Simulation summary

Crystal	Case	Functional	Remark	Oxygen-17 quadrupolar coupling C_Q [MHz]
amorphous InGaZnO4 of low density (4.75 g/cm³)	O atom (bonded to 1 In, 1 Ga and 1 Zn; 3.17 Å from the defect) at an O vacancy (charge 0; the missing O was bonded to 3 In and 1 Ga; nearest metals In at 1.6 Å, In at 2.2 Å, In at 2.5 Å, Ga at 2.6 Å and Zn at 3.4 Å)	HSE06 on r²SCAN geometries	such values missed their lab check; a learned potential made the glass	6.27